DFT results

Formula	Symmetry	Theory	Formation energy [eV per atom]
Hf3ZrZnGa11	P4mm	DFT-r2SCAN	-0.43
Cr	Pm-3n	DFT-r2SCAN	0.35